Computed values

Calculations on Au incorporated on the Pt sublattice in PtPdGe$_{4}$ in R$\bar{3}$m, #166 (1/4 substitution) with vdW-DF-cx (remark: doubtful: it includes the strain energy of another functional's geometry) yield a ΔE$_{sub}$ of 1.17 eV.
Calculations on In incorporated on the Zn sublattice (site 1 of 3) in MgCdZn$_{6}$S$_{8}$ in P$\bar{4}$2m, #111 (1/12 substitution) with MACE-MPA-0+D3(BJ) (machine-learned potential) yield a ΔE$_{sub}$ of 0.67 eV.
Calculations on Sb incorporated on the In sublattice in CuAu-type CuInS$_{2}$ (1/8 substitution) with r²SCAN+D3(BJ) yield a ΔE$_{sub}$ of 2.29 eV.
Calculations on I incorporated on the Te sublattice (site 2 of 2) in Ge$_{7}$S$_{3}$Se$_{2}$Te$_{2}$ in P1, #1 (1/4 substitution) with WC (remark: doubtful: it includes the strain energy of another functional's geometry) yield a ΔE$_{sub}$ of 0.50 eV.
With HSE06, we obtain for Pb substituting for Ag in Ti3Ag2 in I4/mmm (1 in 18) (remark: doubtful: the cells may differ in a second way, such as a distortion that only some of them made, so their differences needn't come from the stated change) a ΔE$_{sub}$ of -0.44 eV.
With PET-OMat-S (machine-learned potential), we obtain for Fe substituting for Pt (site 3 of 3) in Y2TaPt4Ge3 in C222 (1 in 12) a ΔE$_{sub}$ of 1.12 eV.
With HSE06, we obtain for Ta incorporated on the Ag sublattice in AgInSe$_{2}$ in R$\bar{3}$m, #166 (1/13 substitution) (remark: doubtful: it includes the strain energy of another functional's geometry) a ΔE$_{sub}$ of 0.16 eV.
With r2SCAN, we obtain for Zr incorporated on the vanadium sublattice in VCoSi in P6$_{3}$mc, #186 (1/12 substitution) a ΔE$_{sub}$ of -0.31 eV.